| Compound | Method | Remark | Standard deviation over sites of the filled Kohn-Sham defect level (charge 0) [eV] |
|---|---|---|---|
| vacant O site in amorphous In–W oxide (In:W = 14:1) | r2SCAN | a learned potential made the glass; probably too shallow; leaves out levels buried in the valence band; some of its traps are shallow in r2SCAN, and may ionise in a larger cell | 0.31 |